DFT results

Within r²SCAN, amorphous Hf46La23Ti22Si9 oxide (remark: a learned potential made the glass) is found to have a low-frequency dielectric constant of 22.829.

Hf$_{18.2}$La$_{18.2}$O$_{63.6}$ glass was studied in r²SCAN (remark: a learned potential made the glass), where its low-frequency dielectric constant equals 21.654.

Within r²SCAN, germanium-silicon-antimony-selenium glass (18 at.% Ge, 25 at.% Si, 8 at.% Sb and 49 at.% Se) (remark: a learned potential made the glass) is found to have a low-frequency dielectric constant of 11.505.

germanium-antimony-selenium glass (22 at.% Ge, 12 at.% Sb and 66 at.% Se) was studied in r²SCAN (remark: a learned potential made the glass), where its low-frequency dielectric constant equals 11.836.